First-principles data

## Cs₂RbAg₃As₂ (space group R3̄m, rhombohedral)
r2SCAN+rVV10 with independent particles and r2SCAN+rVV10's gap, where absorption reaches 1 per μm results
remark: by direct transitions alone, 0.26 eV above the indirect gap
absorption onset (α = 1 μm⁻¹): 1.90 eV